Calculated properties

## amorphous oxide with a metal composition of In:Ga:Zn = 1:1:2, Zn atom (bonded to 4 O; 2.34 Å from the defect) at interstitial H (charge -1; as H on metal; nearest metals Zn at 1.7 Å, In at 2.1 Å, Zn at 2.3 Å, Ga at 2.6 Å and In at 3.2 Å)
HSE06 on r2SCAN geometries results
remark: such values missed their lab check; a learned potential made the glass; usually not the lowest form at this charge; the sign means little, as η is near 1
⁶⁷Zn C_Q: 21.9 MHz

## amorphous Ga-Zn-O with Ga:Zn = 1:1, Zn atom (bonded to 3 O; to 4 O without the defect; 2.75 Å from the defect) at an O vacancy (charge 0; the missing O was bonded to 2 Ga and 2 Zn; nearest metals Ga at 1.4 Å, Ga at 1.6 Å, Zn at 2.3 Å, Zn at 2.8 Å and Zn at 2.9 Å)
r²SCAN results
remark: such values missed their lab check; a learned potential made the glass
⁶⁷Zn C_Q: 47.6 MHz
asymmetry parameter η of the electric field gradient tensor: 0.43

## amorphous In-Zn-O with In:Zn = 1:5, Zn atom (bonded to 3 O; to 4 O without the defect; 2.58 Å from the defect) at an O vacancy (charge 0; the missing O was bonded to 1 In and 3 Zn; nearest metals Zn at 1.6 Å, Zn at 1.7 Å, In at 2.2 Å, Zn at 2.6 Å and Zn at 3.1 Å)
HSE06 on r2SCAN geometries results
remark: such values missed their lab check; a learned potential made the glass
⁶⁷Zn C_Q: 41.4 MHz

## amorphous In-Zn oxide (In:Zn = 1:3), Zn atom (bonded to 5 O; 3.75 Å from the defect) at an O vacancy holding one H (charge -1; as H on metal; the missing O was bonded to 1 In and 3 Zn; nearest metals In at 1.4 Å, Zn at 1.8 Å, Zn at 2.1 Å, Zn at 2.7 Å and Zn at 3.3 Å)
LAK on r2SCAN geometries results
remark: such values missed their lab check; a learned potential made the glass; it may ionize in a larger cell; metals trap two of the electrons, and in HSE06 such forms are almost never as stable as charge +1
⁶⁷Zn C_Q: -12.3 MHz

## non-crystalline InGaZnO₄, Zn atom (bonded to 4 O; 3.56 Å from the defect) at an O vacancy holding two H (charge 0; as two H on metals; the missing O was bonded to 1 In and 2 Ga; nearest metals Ga at 2.0 Å, Ga at 2.0 Å, In at 2.4 Å, Zn at 2.9 Å and Zn at 3.0 Å)
LAK on r2SCAN geometries results
remark: such values missed their lab check; a learned potential made the glass
⁶⁷Zn C_Q: 21.4 MHz

## amorphous In-Ga-Zn oxide (In:Ga:Zn = 1:3:2), Zn atom (bonded to 4 O; 3.43 Å from the defect) at an O vacancy (charge +2; the missing O was bonded to 1 In, 1 Ga and 1 Zn; nearest metals In at 2.4 Å, Zn at 2.4 Å, Ga at 3.2 Å, Ga at 3.3 Å and In at 3.4 Å)
r²SCAN results
remark: such values missed their lab check; a learned potential made the glass; includes a lasting rearrangement of the glass
⁶⁷Zn C_Q: 28.0 MHz
asymmetry parameter η of the electric field gradient tensor: 0.21

## amorphous In-Ga-Zn oxide (In:Ga:Zn = 5:1:6), Zn atom (bonded to 4 O; 2.75 Å from the defect) at interstitial H (charge -1; as H on metal; nearest metals Zn at 1.7 Å, Zn at 1.8 Å, Zn at 2.7 Å, Zn at 3.1 Å and Zn at 3.2 Å)
LAK on r2SCAN geometries results
remark: such values missed their lab check; a learned potential made the glass; usually not the lowest form at this charge
⁶⁷Zn C_Q: 13.3 MHz

## amorphous oxide with a metal composition of In:Ga:Zn = 3:1:1, Zn atom (bonded to 4 O; 2.98 Å from the defect) at interstitial H (charge -1; as H on metal; nearest metals In at 1.9 Å, In at 1.9 Å, Ga at 2.7 Å, Zn at 3.0 Å and Zn at 3.0 Å)
r²SCAN results
remark: such values missed their lab check; a learned potential made the glass; usually not the lowest form at this charge; includes a lasting rearrangement of the glass; the sign means little, as η is near 1
⁶⁷Zn C_Q: -25.2 MHz
asymmetry parameter η of the electric field gradient tensor: 0.98